Relaxed structures from a DFT study of N substituting for O at the (-111) twin boundary in monoclinic HfO2

They can include metastable forms and reference structures, such as a clean host or a free molecule. Learned potentials proposed many of the starting structures, and made any amorphous part.

A periodic cell (120 Hf, 1 N and 239 O atoms, charge -1), relaxed in r2SCAN:
360
Lattice="10.2331 -6.5272 0 9.9524 6.5272 0 3.0351 1.2752 31.4417" pbc="T T T"
O 1.67 0.717 0.048
O 8.398 0.717 0.048
O 15.126 0.716 0.049
O 10.038 -2.721 0.275
O 6.534 3.805 0.275
O 13.262 3.805 0.275
Hf 9.968 -4.932 0.531
O 6.289 -0.565 0.476
O 13.017 -0.565 0.477
Hf 6.464 1.596 0.531
Hf 13.191 1.596 0.532
O 9.512 5.962 0.476
Hf 8.298 -1.371 0.743
Hf 15.026 -1.371 0.744
Hf 11.521 5.156 0.742
Hf 5.085 -2.062 1.144
Hf 11.813 -2.061 1.145
Hf 8.309 4.465 1.146
O 7.007 -2.931 1.24
O 13.734 -2.931 1.24
O 10.23 3.596 1.239
Hf 3.285 1.554 1.256
Hf 10.014 1.554 1.258
Hf 16.742 1.554 1.256
O 3.499 -0.607 1.588
O 10.227 -0.606 1.589
O 16.955 -0.607 1.589
O 11.534 -4.081 1.837
O 8.03 2.447 1.838
O 14.758 2.446 1.837
O 8.752 -4.893 2.154
O 5.248 1.636 2.154
O 11.975 1.635 2.155
O 8.022 -0.922 2.798
O 14.749 -0.924 2.8
O 11.245 5.604 2.798
O 5.243 -1.758 3.182
O 11.971 -1.757 3.183
O 8.467 4.77 3.183
O 3.049 1.344 3.424
O 9.777 1.344 3.426
O 16.506 1.344 3.425
Hf 3.228 -0.844 3.714
Hf 9.958 -0.843 3.716
Hf 16.684 -0.843 3.715
O 9.799 -2.884 3.83
O 6.296 3.644 3.833
O 13.023 3.644 3.831
Hf 11.749 -3.801 3.987
Hf 8.245 2.728 3.99
Hf 14.972 2.727 3.988
Hf 8.506 -4.443 4.158
Hf 5.002 2.085 4.158
Hf 11.729 2.084 4.161
O 10.453 -5.33 4.323
O 6.95 1.198 4.325
O 13.676 1.197 4.323
Hf 6.763 -0.835 4.412
Hf 13.489 -0.834 4.414
Hf 9.987 5.691 4.412
O 6.993 -3.026 4.72
O 13.722 -3.026 4.719
O 10.217 3.501 4.722
O 4.772 0.058 4.911
O 11.499 0.057 4.917
O 18.227 0.057 4.916
O 8.685 -0.732 5.303
O 15.412 -0.727 5.303
O 11.908 5.795 5.301
O 11.54 -3.345 5.971
O 8.037 3.181 5.976
O 14.763 3.179 5.973
O 8.739 -4.172 6.338
O 5.236 2.359 6.339
O 11.962 2.357 6.342
O 6.514 -1.06 6.556
O 13.242 -1.06 6.558
O 9.737 5.466 6.557
Hf 6.749 -3.254 6.87
Hf 13.48 -3.256 6.87
Hf 9.973 3.273 6.879
O 3.055 1.237 6.972
O 9.785 1.236 6.981
O 16.515 1.238 6.987
Hf 5.006 0.348 7.117
Hf 11.73 0.348 7.129
Hf 18.462 0.345 7.119
Hf 1.758 -0.318 7.313
Hf 8.488 -0.318 7.315
Hf 15.214 -0.316 7.315
O 3.706 -1.207 7.426
O 10.437 -1.211 7.432
O 17.163 -1.207 7.428
Hf 10.244 -3.246 7.558
Hf 6.742 3.286 7.563
Hf 13.464 3.288 7.563
O 10.483 -5.436 7.861
O 6.986 1.094 7.861
O 13.707 1.093 7.863
O 8.261 -2.336 8.069
O 14.989 -2.331 8.072
O 11.484 4.196 8.074
O 12.184 -3.152 8.442
O 15.405 3.388 8.442
O 8.679 3.383 8.454
O 4.805 0.768 9.099
O 11.528 0.767 9.12
O 18.27 0.752 9.118
O 1.99 -0.033 9.492
O 8.731 -0.043 9.493
O 15.454 -0.031 9.497
O 10.007 -3.47 9.698
O 6.495 3.06 9.697
O 13.23 3.058 9.701
Hf 6.742 0.872 10.019
Hf 13.451 0.868 10.016
Hf 20.185 0.854 10.021
O 6.553 -1.166 10.101
O 13.272 -1.166 10.082
O 9.769 5.354 10.117
Hf 8.495 -2.059 10.276
Hf 15.219 -2.054 10.274
Hf 11.711 4.476 10.297
Hf 11.976 -2.694 10.441
Hf 15.203 3.834 10.444
Hf 8.471 3.806 10.47
O 13.921 -3.611 10.578
O 10.43 2.911 10.59
O 17.151 2.905 10.564
Hf 3.532 0.873 10.697
Hf 10.24 0.879 10.731
Hf 16.993 0.871 10.713
O 10.451 -1.309 10.998
O 17.18 -1.315 10.994
O 13.68 5.219 10.986
O 11.753 -4.745 11.235
O 8.252 1.783 11.22
O 14.983 1.783 11.232
O 5.446 0.965 11.58
O 12.199 0.954 11.618
O 18.935 0.963 11.631
O 8.268 -1.66 12.269
O 14.972 -1.591 12.257
O 11.49 4.933 12.274
O 12.199 -2.42 12.575
O 8.676 4.096 12.616
O 15.437 4.107 12.575
O 3.271 0.64 12.822
O 9.99 0.624 12.845
O 16.729 0.64 12.821
O 6.465 2.962 13.145
O 10.005 -3.567 13.2
Hf 10.219 -1.521 13.173
Hf 16.946 -1.527 13.163
O 13.247 2.957 13.174
Hf 13.423 4.999 13.174
Hf 11.916 -4.445 13.278
Hf 15.158 2.084 13.277
Hf 8.411 2.094 13.4
Hf 5.202 1.389 13.64
Hf 11.945 1.407 13.665
Hf 18.654 1.409 13.7
O 7.141 0.521 13.76
Hf 7.029 -1.558 13.884
Hf 13.767 -1.572 13.893
O 13.964 0.592 13.943
Hf 10.234 4.952 13.946
O 20.671 0.613 14.005
O 10.316 2.772 14.051
O 13.68 -3.776 14.151
O 16.928 2.741 14.163
O 5.08 -0.705 14.386
O 11.849 -0.685 14.37
O 18.529 -0.672 14.388
O 8.946 -1.269 14.733
O 15.679 -1.321 14.724
O 12.186 5.223 14.746
O 8.139 2.607 15.421
O 5.36 2.213 15.513
O 12.125 2.226 15.541
O 18.836 2.246 15.568
O 11.626 -3.222 15.778
O 14.851 3.273 15.793
O 6.999 -1.894 16.072
O 13.743 -1.927 16.083
N 10.094 4.606 16.082
O 3.563 0.368 16.231
O 10.323 0.359 16.228
O 16.99 0.438 16.164
Hf 10.181 2.48 16.304
Hf 13.658 -4.088 16.358
Hf 16.865 2.488 16.378
Hf 5.025 -1.111 16.524
Hf 11.789 -1.098 16.534
Hf 18.594 -0.911 16.625
Hf 8.489 -0.49 16.74
Hf 15.226 -0.535 16.717
Hf 11.656 5.962 16.733
O 13.251 0.329 16.931
Hf 10.206 -4.037 17.042
O 6.49 0.339 16.952
Hf 6.711 2.37 16.97
Hf 13.42 2.398 17.042
O 19.93 0.44 17.138
O 16.746 -1.957 17.244
O 9.912 -1.911 17.347
O 13.125 4.588 17.337
O 12.112 -4.979 17.563
O 15.337 1.528 17.588
O 8.636 1.563 17.615
O 4.678 2.547 17.941
O 11.408 2.5 17.964
O 18.096 2.601 17.981
O 12.117 -1.662 18.516
O 15.341 4.85 18.509
O 8.61 4.877 18.557
O 14.948 -0.861 18.857
O 8.187 -0.809 18.893
O 11.414 5.698 18.905
O 10.386 -3.885 19.206
O 6.877 2.623 19.174
O 13.622 2.624 19.207
Hf 16.904 -1.742 19.435
Hf 10.158 -1.703 19.476
O 3.64 0.33 19.517
O 17.105 0.328 19.496
Hf 13.383 4.81 19.46
O 10.367 0.33 19.557
Hf 11.898 -5.319 19.685
Hf 8.398 1.223 19.702
Hf 15.139 1.202 19.696
Hf 4.909 1.89 19.879
Hf 11.639 1.892 19.89
Hf 18.364 1.894 19.891
O 13.185 -3.773 20.088
Hf 6.664 -1.731 20.109
Hf 13.403 -1.739 20.108
O 9.683 2.763 20.122
O 16.401 2.752 20.125
Hf 9.894 4.797 20.134
O 13.171 0.438 20.425
O 6.429 0.453 20.437
O 19.886 0.457 20.441
O 8.642 -2.611 20.678
O 15.379 -2.625 20.672
O 11.878 3.907 20.682
O 11.465 -1.796 21.035
O 18.17 -1.79 21.039
O 14.681 4.745 21.032
O 8.61 0.728 21.705
O 15.348 0.711 21.694
O 11.837 7.258 21.69
O 4.682 1.58 22.07
O 11.42 1.575 22.082
O 18.139 1.584 22.071
O 6.901 -1.519 22.286
O 13.636 -1.524 22.281
O 10.126 5.008 22.291
Hf 6.665 0.667 22.582
Hf 13.398 0.661 22.578
Hf 20.123 0.672 22.58
O 10.363 -3.816 22.676
O 6.86 2.707 22.676
O 13.595 2.705 22.671
Hf 8.407 -2.925 22.847
Hf 15.139 -2.929 22.844
Hf 11.636 3.595 22.848
Hf 11.665 -2.275 23.014
Hf 8.154 4.253 23.014
Hf 14.887 4.253 23.01
O 9.708 -1.383 23.204
O 16.434 -1.386 23.215
O 12.931 5.142 23.202
Hf 3.171 0.658 23.272
Hf 9.9 0.659 23.278
Hf 16.63 0.657 23.277
O 13.17 -3.681 23.586
O 9.666 2.847 23.588
O 16.394 2.846 23.587
O 5.156 -0.259 23.802
O 11.891 -0.264 23.802
O 18.614 -0.256 23.8
O 7.952 0.604 24.179
O 14.682 0.603 24.174
O 21.411 0.603 24.173
O 15.342 -3.413 24.841
O 11.84 3.118 24.843
O 18.566 3.12 24.842
O 11.426 -2.588 25.203
O 7.921 3.941 25.203
O 14.649 3.941 25.201
O 3.409 0.876 25.432
O 10.14 0.876 25.434
O 16.867 0.877 25.435
Hf 13.404 -3.47 25.747
Hf 9.899 3.058 25.747
Hf 16.627 3.059 25.748
O 6.89 -1.431 25.766
O 13.62 -1.432 25.766
O 10.115 5.097 25.765
Hf 11.659 -0.565 25.964
Hf 18.386 -0.565 25.964
Hf 14.881 5.963 25.963
Hf 8.168 0.117 26.157
Hf 14.896 0.117 26.155
Hf 11.392 6.645 26.154
O 19.655 0.995 26.348
Hf 9.908 -3.484 26.404
O 6.197 0.994 26.353
O 12.927 0.994 26.35
Hf 6.403 3.042 26.404
Hf 13.133 3.043 26.405
O 9.684 -1.297 26.679
O 16.412 -1.297 26.679
O 12.907 5.23 26.678
O 11.882 -4.383 26.983
O 8.378 2.145 26.983
O 15.106 2.146 26.983
O 14.675 -3.529 27.361
O 11.171 2.998 27.361
O 17.899 2.998 27.361
O 11.905 -1.236 27.903
O 18.634 -1.235 27.903
O 15.129 5.29 27.903
O 7.956 -0.204 28.301
O 14.684 -0.203 28.3
O 11.179 6.324 28.299
O 10.148 -3.277 28.539
O 6.644 3.25 28.539
O 13.372 3.25 28.54
Hf 9.868 -1.094 28.838
Hf 16.597 -1.094 28.838
Hf 13.092 5.434 28.837
O 3.346 0.974 28.926
O 10.075 0.974 28.926
O 16.803 0.974 28.927
Hf 8.084 1.835 29.12
Hf 14.812 1.836 29.12
Hf 21.541 1.835 29.119
Hf 4.783 2.428 29.332
Hf 11.511 2.428 29.332
Hf 18.239 2.428 29.332
Hf 13.133 -1.138 29.498
Hf 9.629 5.389 29.498
Hf 16.357 5.389 29.498
O 19.71 0.935 29.65
O 6.252 0.935 29.651
O 12.981 0.935 29.65
O 13.06 -3.296 29.784
O 9.555 3.231 29.784
O 16.284 3.231 29.785
O 8.431 -1.944 30.099
O 15.159 -1.944 30.097
O 11.655 4.584 30.097
O 11.186 -0.936 30.324
O 17.914 -0.936 30.325
O 14.409 5.591 30.324
O 7.59 2.619 31.13
O 14.318 2.619 31.131
O 21.046 2.619 31.13

A periodic cell (120 Hf and 240 O atoms), relaxed in r2SCAN:
360
Lattice="10.2331 -6.5272 0 9.9524 6.5272 0 3.0351 1.2752 31.4417" pbc="T T T"
O 1.671 0.719 0.048
O 8.4 0.719 0.049
O 15.128 0.718 0.049
O 10.042 -2.72 0.274
O 6.537 3.807 0.274
O 13.265 3.807 0.274
Hf 9.97 -4.93 0.531
O 6.291 -0.564 0.478
O 13.019 -0.564 0.478
Hf 6.465 1.597 0.531
Hf 13.193 1.597 0.532
O 9.514 5.963 0.477
Hf 8.299 -1.371 0.743
Hf 15.026 -1.371 0.743
Hf 11.522 5.156 0.742
Hf 5.087 -2.06 1.146
Hf 11.814 -2.059 1.149
Hf 8.31 4.468 1.147
O 7.008 -2.93 1.241
O 13.735 -2.93 1.241
O 10.231 3.598 1.241
Hf 3.287 1.555 1.256
Hf 10.015 1.555 1.257
Hf 16.744 1.555 1.256
O 3.499 -0.606 1.59
O 10.227 -0.606 1.592
O 16.955 -0.606 1.591
O 11.535 -4.079 1.841
O 8.03 2.448 1.842
O 14.759 2.448 1.84
O 8.754 -4.892 2.156
O 5.249 1.637 2.157
O 11.977 1.637 2.158
O 8.023 -0.921 2.803
O 14.75 -0.923 2.803
O 11.247 5.605 2.801
O 5.244 -1.755 3.186
O 11.972 -1.754 3.188
O 8.468 4.773 3.187
O 3.05 1.346 3.427
O 9.779 1.345 3.429
O 16.508 1.346 3.427
Hf 3.231 -0.842 3.714
Hf 9.959 -0.841 3.717
Hf 16.686 -0.841 3.716
O 9.801 -2.881 3.835
O 6.297 3.646 3.838
O 13.025 3.646 3.836
Hf 11.751 -3.799 3.988
Hf 8.246 2.728 3.989
Hf 14.974 2.728 3.987
Hf 8.508 -4.441 4.156
Hf 5.004 2.087 4.157
Hf 11.732 2.086 4.159
O 10.455 -5.328 4.331
O 6.951 1.2 4.331
O 13.678 1.2 4.33
Hf 6.765 -0.833 4.412
Hf 13.491 -0.832 4.415
Hf 9.989 5.693 4.412
O 6.994 -3.024 4.723
O 13.723 -3.024 4.724
O 10.218 3.502 4.725
O 4.773 0.061 4.92
O 11.5 0.061 4.925
O 18.228 0.061 4.923
O 8.687 -0.731 5.309
O 15.415 -0.728 5.309
O 11.911 5.796 5.306
O 11.542 -3.341 5.977
O 8.039 3.184 5.98
O 14.767 3.183 5.977
O 8.74 -4.165 6.345
O 5.237 2.364 6.347
O 11.963 2.364 6.349
O 6.516 -1.057 6.562
O 13.243 -1.057 6.564
O 9.74 5.469 6.562
Hf 6.754 -3.251 6.87
Hf 13.482 -3.251 6.87
Hf 9.976 3.276 6.875
O 3.058 1.241 6.981
O 9.787 1.24 6.986
O 16.516 1.241 6.99
Hf 18.464 0.348 7.117
Hf 5.009 0.351 7.119
Hf 11.732 0.351 7.128
Hf 1.761 -0.312 7.308
Hf 8.489 -0.313 7.314
Hf 15.217 -0.312 7.312
O 3.708 -1.203 7.438
O 10.438 -1.205 7.445
O 17.165 -1.203 7.44
Hf 10.247 -3.24 7.559
Hf 6.744 3.288 7.561
Hf 13.47 3.29 7.559
O 10.485 -5.432 7.867
O 6.986 1.096 7.87
O 13.707 1.096 7.869
O 8.262 -2.328 8.081
O 14.99 -2.326 8.082
O 11.485 4.202 8.083
O 15.411 3.385 8.449
O 12.187 -3.15 8.45
O 8.683 3.38 8.458
O 4.809 0.772 9.112
O 11.528 0.774 9.129
O 18.27 0.765 9.122
O 1.995 -0.025 9.499
O 8.729 -0.027 9.507
O 15.454 -0.024 9.505
O 10.009 -3.463 9.706
O 6.499 3.062 9.705
O 13.233 3.064 9.704
Hf 6.747 0.879 10.024
Hf 13.453 0.872 10.014
Hf 20.19 0.862 10.017
O 6.552 -1.16 10.104
O 13.273 -1.161 10.091
O 9.77 5.36 10.11
Hf 8.496 -2.05 10.274
Hf 15.221 -2.049 10.269
Hf 11.716 4.479 10.273
Hf 11.977 -2.687 10.44
Hf 15.207 3.839 10.44
Hf 8.472 3.814 10.459
O 13.925 -3.605 10.593
O 10.432 2.922 10.601
O 17.154 2.915 10.587
Hf 3.537 0.879 10.7
Hf 10.243 0.888 10.736
Hf 16.997 0.876 10.71
O 10.449 -1.3 11.008
O 17.179 -1.31 10.999
O 13.673 5.219 11.003
O 11.756 -4.737 11.239
O 8.252 1.796 11.25
O 14.985 1.79 11.238
O 5.455 0.958 11.602
O 12.201 0.96 11.627
O 18.938 0.959 11.634
O 8.263 -1.626 12.273
O 14.976 -1.585 12.265
O 11.478 4.956 12.269
O 12.198 -2.411 12.584
O 8.685 4.117 12.608
O 15.431 4.119 12.585
O 3.268 0.642 12.836
O 16.738 0.645 12.835
O 9.995 0.649 12.865
O 10 -3.557 13.196
Hf 10.219 -1.508 13.174
Hf 16.941 -1.518 13.163
O 6.47 2.973 13.158
O 13.237 2.974 13.182
Hf 13.436 5.011 13.174
Hf 11.92 -4.431 13.274
Hf 15.156 2.095 13.273
Hf 8.409 2.124 13.406
Hf 5.201 1.401 13.648
Hf 11.946 1.414 13.665
Hf 18.662 1.419 13.688
O 7.163 0.557 13.839
Hf 13.768 -1.56 13.891
Hf 7.035 -1.547 13.885
O 13.957 0.605 13.945
Hf 10.255 4.965 13.885
O 20.666 0.611 13.979
O 10.302 2.8 14.09
O 13.688 -3.766 14.151
O 16.924 2.75 14.165
O 5.081 -0.694 14.387
O 11.848 -0.68 14.377
O 18.552 -0.696 14.41
O 8.945 -1.281 14.741
O 15.679 -1.299 14.732
O 12.152 5.208 14.756
O 5.355 2.221 15.523
O 12.112 2.226 15.55
O 8.148 2.8 15.477
O 18.828 2.252 15.557
O 11.626 -3.235 15.78
O 14.847 3.279 15.794
O 6.997 -1.904 16.083
O 13.736 -1.923 16.087
O 10.122 4.598 16.084
O 3.558 0.367 16.229
O 10.309 0.368 16.214
O 17.021 0.415 16.21
Hf 10.177 2.421 16.329
Hf 13.658 -4.075 16.361
Hf 16.869 2.488 16.376
Hf 5.032 -1.119 16.532
Hf 11.785 -1.112 16.536
Hf 18.531 -0.955 16.579
Hf 8.475 -0.511 16.75
Hf 15.206 -0.529 16.733
Hf 11.695 5.999 16.742
O 6.486 0.337 16.944
O 13.23 0.332 16.941
Hf 10.198 -4.065 17.035
O 19.938 0.385 17.015
Hf 6.705 2.375 16.979
Hf 13.419 2.403 17.04
O 16.717 -1.958 17.253
O 9.914 -1.921 17.337
O 13.123 4.591 17.33
O 12.103 -5.002 17.554
O 8.624 1.539 17.596
O 15.332 1.52 17.568
O 4.669 2.547 17.944
O 11.384 2.54 17.962
O 18.105 2.58 17.971
O 12.118 -1.681 18.509
O 8.623 4.846 18.505
O 15.338 4.841 18.506
O 14.939 -0.859 18.855
O 8.183 -0.823 18.887
O 11.407 5.698 18.882
O 10.384 -3.904 19.192
O 6.878 2.613 19.166
O 13.611 2.613 19.194
Hf 16.901 -1.749 19.436
Hf 10.159 -1.717 19.473
O 3.635 0.323 19.508
O 10.367 0.323 19.527
O 17.104 0.317 19.487
Hf 13.383 4.803 19.464
Hf 11.899 -5.326 19.7
Hf 8.395 1.209 19.707
Hf 15.135 1.193 19.698
Hf 4.909 1.881 19.886
Hf 11.635 1.882 19.896
Hf 18.362 1.883 19.897
O 13.182 -3.781 20.088
Hf 6.664 -1.742 20.115
Hf 13.4 -1.746 20.111
O 16.399 2.743 20.107
O 9.677 2.75 20.115
Hf 9.892 4.785 20.119
O 6.426 0.444 20.431
O 13.166 0.432 20.42
O 19.883 0.443 20.431
O 8.641 -2.622 20.669
O 15.378 -2.629 20.66
O 11.87 3.905 20.668
O 11.462 -1.803 21.027
O 7.943 4.727 21.017
O 14.679 4.733 21.026
O 8.612 0.712 21.695
O 15.347 0.706 21.684
O 11.836 7.244 21.686
O 4.68 1.575 22.061
O 11.415 1.572 22.065
O 18.137 1.576 22.063
O 6.899 -1.529 22.279
O 13.634 -1.532 22.274
O 10.122 4.998 22.277
Hf 6.665 0.658 22.583
Hf 13.398 0.655 22.578
Hf 20.123 0.661 22.582
O 10.363 -3.825 22.665
O 6.861 2.7 22.661
O 13.59 2.699 22.662
Hf 15.139 -2.936 22.846
Hf 11.634 3.591 22.849
Hf 8.408 -2.933 22.851
Hf 11.663 -2.283 23.016
Hf 8.156 4.245 23.011
Hf 14.885 4.244 23.015
O 9.707 -1.391 23.197
O 16.436 -1.392 23.196
O 12.929 5.136 23.193
Hf 3.173 0.652 23.276
Hf 9.901 0.651 23.278
Hf 16.63 0.65 23.277
O 13.17 -3.688 23.581
O 9.666 2.839 23.58
O 16.393 2.839 23.582
O 5.155 -0.264 23.794
O 11.888 -0.267 23.793
O 18.613 -0.263 23.792
O 7.953 0.596 24.171
O 14.683 0.593 24.166
O 21.411 0.594 24.167
O 15.344 -3.416 24.834
O 11.839 3.112 24.836
O 18.567 3.112 24.837
O 11.425 -2.591 25.195
O 7.921 3.936 25.192
O 14.648 3.937 25.194
O 3.409 0.87 25.427
O 10.139 0.87 25.428
O 16.866 0.87 25.428
Hf 13.405 -3.474 25.747
Hf 9.9 3.053 25.746
Hf 16.628 3.054 25.748
O 6.89 -1.436 25.76
O 13.62 -1.436 25.76
O 10.114 5.091 25.76
Hf 11.66 -0.57 25.965
Hf 18.388 -0.57 25.965
Hf 14.883 5.958 25.966
Hf 8.168 0.112 26.157
Hf 14.897 0.112 26.156
Hf 11.392 6.639 26.156
O 6.199 0.99 26.344
O 12.928 0.99 26.342
O 19.656 0.99 26.342
Hf 9.909 -3.489 26.405
Hf 6.405 3.038 26.403
Hf 13.133 3.038 26.404
O 9.684 -1.302 26.676
O 16.413 -1.302 26.675
O 12.908 5.226 26.675
O 11.882 -4.385 26.978
O 8.378 2.143 26.977
O 15.106 2.142 26.978
O 14.678 -3.535 27.355
O 11.173 2.992 27.356
O 17.901 2.992 27.357
O 11.907 -1.237 27.901
O 18.635 -1.237 27.901
O 15.13 5.289 27.901
O 7.956 -0.205 28.296
O 14.685 -0.205 28.295
O 11.18 6.322 28.295
O 10.15 -3.28 28.537
O 6.645 3.247 28.535
O 13.373 3.247 28.536
Hf 9.87 -1.095 28.838
Hf 16.598 -1.095 28.837
Hf 13.093 5.432 28.837
O 3.347 0.973 28.925
O 10.075 0.973 28.925
O 16.804 0.973 28.925
Hf 8.085 1.835 29.121
Hf 14.814 1.835 29.121
Hf 21.542 1.834 29.121
Hf 4.784 2.426 29.331
Hf 11.512 2.426 29.332
Hf 18.24 2.426 29.333
Hf 13.136 -1.139 29.498
Hf 9.631 5.388 29.498
Hf 16.359 5.388 29.498
O 6.255 0.934 29.651
O 12.984 0.934 29.651
O 19.712 0.934 29.651
O 13.061 -3.297 29.783
O 9.556 3.23 29.783
O 16.285 3.23 29.784
O 8.432 -1.944 30.095
O 15.161 -1.946 30.091
O 11.656 4.582 30.093
O 11.187 -0.937 30.324
O 17.915 -0.937 30.324
O 14.41 5.59 30.324
O 7.592 2.619 31.131
O 14.32 2.619 31.131
O 21.048 2.619 31.131
